ordered W0.5Mo0.5 (#74), neutral W-on-Mo antisite defect, 36 atoms/cell / DFT (PBE) / mean density of states in a window of roughly ±0.4 eV centred on EF 0.560 states/eV per atom
Ti2CuAl3 (#8), Zn substituting for Al (next to 4 Al, 2 Cu and 6 Ti), 16.7% Zn doping / DFT (PBEsol) / mean density of states in a window of roughly ±0.4 eV centred on EF 0.776 states/eV per atom
Ge3Si2C (#156), neutral C monovacancy, 24 atoms/cell / LAK / mean density of states in a window of roughly ±0.4 eV centred on EF 0.160 states/eV per atom
TaRe2 (#139), Hf substituting for Re, 1 in every 18 substituted / vdW-DF (remark: doubtful: the k-mesh, or the interpolation on it, may be too coarse) / mean density of states in a window of roughly ±0.4 eV centred on EF 0.627 states/eV per atom